[ωB97M-V//ωB97X-D3(BJ)] dissociation of an isolated MgI(OH) molecule into Mg(OH) and I⁻ upon capture of a free electron (remark: not checked against measurements): thermochemical threshold E_th(0 K) = 0.54 eV
[B2GP-PLYP-D3(BJ)//ωB97X-D3(BJ)] gas-phase reaction e + TaF5(NH3) → NH3⁺ + TaF5 + 2e (remark: not checked against measurements): thermochemical threshold E_th(0 K) = 11.41 eV
[ωB97M-V//ωB97X-D3(BJ)] dissociation of an isolated SbCl3(PH3) molecule into SbCl2(PH3) and Cl⁻ upon capture of a free electron (remark: not checked against measurements): thermochemical threshold E_th(0 K) = -0.22 eV
[PBE0-D3(BJ)//ωB97X-D3(BJ)] ion-pair production in the gas phase (e + Zr(O)H → ZrH⁺ + O⁻ + e) (remark: not checked against measurements): thermochemical threshold E_th(0 K) = 13.00 eV
[PBE0-D3(BJ)//ωB97X-D3(BJ)] the gas-phase dissociative ionization e⁻ + MoHF → MoF + H⁺ + 2 e⁻ (remark: not checked against measurements): thermochemical threshold E_th(0 K) = 16.11 eV
[ωB97M-V//ωB97X-D3(BJ)] the gas-phase dissociative ionization e⁻ + TiH(NHMe)3 → Ti(NHMe)3 + H⁺ + 2 e⁻ (remark: not checked against measurements): thermochemical threshold E_th(0 K) = 16.12 eV
[ωB97M-V//ωB97X-D3(BJ)] gas-phase dissociative ionization e⁻ + Zn(OMe)2 → Zn(OMe) + OCH3⁺ (rearranged) + 2 e⁻ (remark: not checked against measurements): thermochemical threshold E_th(0 K) = 10.65 eV
[B2GP-PLYP-D3(BJ)//ωB97X-D3(BJ)] AlCl⁻ + AsH3 channel of dissociative attachment to AlCl(AsH3) in the gas phase (remark: not checked against measurements): thermochemical threshold E_th(0 K) = 0.02 eV
[r2SCAN-D4//ωB97X-D3(BJ)] the gas-phase ion-pair formation e⁻ + IrMeCl2 → IrCl2⁻ + CH3⁺ + e⁻ (remark: not checked against measurements): thermochemical threshold E_th(0 K) = 9.63 eV
[PBE0-D3(BJ)//ωB97X-D3(BJ)] process WO2H(g) + e⁻ → WO2(g) + H⁺(g) + 2e⁻ (remark: not checked against measurements): thermochemical threshold E_th(0 K) = 16.91 eV
[PBE0-D3(BJ)//ωB97X-D3(BJ)] gas-phase ion-pair formation e⁻ + Ti(NMe2)2(OH)2 → Ti(NMe2)(OH)2⁺ + NMe2⁻ + e⁻ (remark: not checked against measurements): thermochemical threshold E_th(0 K) = 9.09 eV
[B2GP-PLYP-D3(BJ)//ωB97X-D3(BJ)] gas-phase DEA reaction FCN + e⁻ → CF⁻ + N, parent molecule: cyanogen fluoride (remark: not checked against measurements): thermochemical threshold E_th(0 K) = 6.77 eV
[PBE0-D3(BJ)//ωB97X-D3(BJ)] the gas-phase dissociative ionization e⁻ + Ti(OH)4 → Ti(OH)3 + OH⁺ + 2 e⁻ (remark: not checked against measurements): thermochemical threshold E_th(0 K) = 17.34 eV
[r2SCAN-D4//ωB97X-D3(BJ)] gas-phase DEA reaction TaO2Br + e⁻ → TaOBr⁻ + O (remark: not checked against measurements): thermochemical threshold E_th(0 K) = 5.28 eV
[B2GP-PLYP-D3(BJ)//ωB97X-D3(BJ)] gas-phase dissociative electron attachment e⁻ + SiMe2(OMe) → SiMe2 + OCH3⁻ (remark: not checked against measurements): thermochemical threshold E_th(0 K) = 2.33 eV
[B2GP-PLYP-D3(BJ)//ωB97X-D3(BJ)] reaction CH2FCHF(g) + e⁻ → CH2F⁺(g) + CHF(g) + 2e⁻, parent molecule: 1,2-difluoroethyl radical (remark: not checked against measurements): thermochemical threshold E_th(0 K) = 12.83 eV